First-principles data

| crystal | space group | theory | ε∞ | lowest optical phonon frequency ω_opt(Γ) [cm⁻¹] | frequency of the highest optical mode at the Γ point (LO–TO splitting included) [cm⁻¹] | average frequency of the IR-active modes [cm⁻¹] |
|---|---|---|---|---|---|---|
| tetragonal Ba₂ZrTiO₆ | P4mm, tetragonal | r2SCAN meta-GGA | 4.83 | 90 | 756 | 160 |